First-principles data

crystal; case; theory; result
the transition state of the gas-phase protolysis SiBr2F2 + HF → SiBrF3 + HBr; singlet path; ωB97X-D3(BJ); "Si-Br distance (breaking bond) 2.48 Å; Si-Br Mayer bond order (breaking bond) 0.77; H-F distance (breaking bond) 1.06 Å; H-F Mayer bond order (breaking bond) 0.59; Si-F distance (forming bond) 1.86 Å; Si-F Mayer bond order (forming bond) 0.61"
intermediate in the aqueous cleavage of the Si-Br bond of Si(SiH3)3-Br (a cluster model of silicon after a halogen's etch) by water; "2 further explicit waters, in pure water, associative path; at this point: adduct"; B3LYP-D4/C-PCM; "Si-Br distance (bond to the leaving group) 2.825 Å; Si-O distance (new bond) 1.873 Å; angle between the new bond and the bond to the leaving group 179 degrees"